Simulation summary

When an O atom (bonded to 3 In and 1 Zn; 2.91 Å from the defect) at an O vacancy holding one H (charge -1; as H on metal; the missing O was bonded to 3 In and 1 Ga; nearest metals Zn at 1.4 Å, In at 1.8 Å, In at 2.3 Å, Ga at 3.0 Å and Ga at 3.5 Å) in InGaZnO4 in a low-density amorphous state at 5.53 g/cm³ is calculated with DFT-r2SCAN (remark: such values missed their lab check; a learned potential made the glass; metals trap two of the electrons, and in HSE06 such forms are almost never as stable as charge +1; includes a lasting rearrangement of the glass), the C_Q(¹⁷O) is 3.55 MHz and the η (EFG) is 0.24.